We ran HSE06 ΔSCF on r2SCAN+rVV10 geometries on an N atom (bonded to 2 C and Mo) of intact adsorbed Mo(NtBu)2(NMe2)2 on amorphous Al2O3 with 7.2 OH per nm² (coverage 0.45 per nm²) (remark: its lab check passed, but had no case like this; one small patch, and a learned potential made the glass; the surface is metastable, as it has a lower form; at best metastable, as a reacted form is lower; a bond of the surface opens) and found that its BE(N 1s) relative to E_vac of the surface prior to adsorption (single-line experimental calibration) is 403.69 eV.
We ran optB88-vdW//rev-vdW-DF2 on the reaction Hf(N(CH3)2)Cp(NH)* + H* → HfCp(NH)* + HN(CH3)2* on Hf/N-terminated HfN(100) (remark: the same calculation in rev-vdW-DF2 missed its lab check; a lower minimum lies just before the saddle) and found that its Ea relative to separately adsorbed reactants is 2.06 eV.